| Formula | Case | Theory | Result |
|---|---|---|---|
| the gas-phase ligand exchange Pt(MeCp)(CH3)3 + SiH(CH3)3 → PtH(MeCp)(CH3)2 + Si(CH3)4 | - | ωB97X-D3(BJ) | reacting Pt-C bond length in reactant 1 2.05 Å; BO_Mayer(Pt–C) of the reacting bond in reactant 1 0.95; Pt Hirshfeld charge (first reactant) 0.49 e; Si–H bond length (reacting bond, second reactant) 1.49 Å; BO_Mayer(Si–H) of the reacting bond in reactant 2 0.94; Hirshfeld charge of the silicon atom in the second reactant 0.36 e |
| gas-phase ligand exchange PtH(MeCp)(CH3)2 + AlH3 → PtH2(MeCp)(CH3) + AlH2(CH3) | - | ωB97X-D3(BJ) | reacting Pt-C bond length in reactant 1 2.06 Å; BO_Mayer(Pt–C) of the reacting bond in reactant 1 0.92; Pt Hirshfeld charge (first reactant) 0.41 e; Al–H bond length (reacting bond, second reactant) 1.59 Å; BO_Mayer(Al–H) of the reacting bond in reactant 2 0.95; Hirshfeld charge of the aluminum atom in the second reactant 0.49 e |
| gas-phase protolysis Pt(CH3)3Cp + CH3C(O)OH → Pt(CH3C(O)O)(CH3)2Cp + CH4 | - | ωB97X-D3(BJ) | reacting Pt-C bond length in reactant 1 2.05 Å; BO_Mayer(Pt–C) of the reacting bond in reactant 1 0.94; Pt Hirshfeld charge (first reactant) 0.49 e; H–O bond length (reacting bond, second reactant) 0.97 Å; BO_Mayer(H–O) of the reacting bond in reactant 2 0.95 |
| reactant complex of the gas-phase ligand exchange PtH2(MeCp)(CH3) + BH3 → PtH3(MeCp) + BH2CH3 | total electron spin 0 | ωB97X-D3(BJ) | r_Pt–C (bond cleaved in the reaction) 2.06 Å; MBO(Pt–C) for the bond broken during the reaction 0.93; r_B–H (bond cleaved in the reaction) 1.20 Å; MBO(B–H) for the bond broken during the reaction 0.97; platinum–hydrogen distance for the bond that the reaction forms 2.86 Å; Pt–H Mayer BO (bond made in the reaction) 0.00 |